Simulation summary

compound	space group	functional	remark	formation energy per atom [eV/atom]
monoclinic Al₂In₃SbTe₆	C2/m	SCAN+rVV10	doubtful: it includes the strain energy of another functional's geometry	-0.2
tetragonal SnTiMg₂	P4/mmm	PBEsol	-	-0.2
In4AlP3Sb2	Imm2	r²SCAN	-	-0.3
CaBeF4	I41/a	r²SCAN	-	-3.9
tetragonal TaCaO₃	P4/mbm	PBEsol	-	-2.9
orthorhombic Sn₄AgCdMg₂Sr₂	C222	MS-PBEl	-	-0.4
rhombohedral ordered In₀.₈₇₅Al₀.₁₂₅P	R3m	PBEsol	-	-0.2
tetragonal AgCsSe	P4/nmm	PET-MAD-S 1.6 (machine-learned potential)	-	-0.8
rhombohedral ordered Mg₀.₂Hg₀.₂Zn₀.₆Te	R3m	r²SCAN	-	-0.6
tetragonal ordered Zr₀.₂₅Hf₀.₇₅N	I4/mmm	r2SCAN+SOC	-	-1.9
tetragonal B₅N₄As	I4̄	r²SCAN	-	-0.6
cubic NbGaBa₂O₆	Fm3̄m	r²SCAN	-	-2.9